{"compound": "YCu₂Zn₃", "space_group": "P6/mmm", "method": "r2SCAN", "elastic shear modulus [GPa]": 51.7, "modulus of elasticity in tension [GPa]": 133, "Poisson's ratio": 0.29, "volumetric mass density [g cm⁻³]": 7.29, "bulk modulus under hydrostatic loading [GPa]": 105, "Ranganathan–Ostoja-Starzewski anisotropy index": 0.04}
{"compound": "Mg2V3O8", "space_group": "C2/m", "method": "r²SCAN+U", "elastic shear modulus [GPa]": 56.7, "modulus of elasticity in tension [GPa]": 151, "Poisson's ratio": 0.33, "volumetric mass density [g cm⁻³]": 4.01, "bulk modulus under hydrostatic loading [GPa]": 145, "Ranganathan–Ostoja-Starzewski anisotropy index": 2.3}